Calculated properties

At the r²SCAN level, Al3CuMg2 (R-3m) shows a mean atomic volume of 16.9 Å3/atom.

At the r2SCAN+rVV10 level, NbMgC2O5 (C2/m) shows a mean atomic volume of 12.7 Å3/atom.

At the r²SCAN level, Rh3Mg2Si (R-3m) shows a mean atomic volume of 15.2 Å3/atom.

At the r2SCAN+U level, AlCo2LiO4 (Pc) shows a mean atomic volume of 11.0 Å3/atom.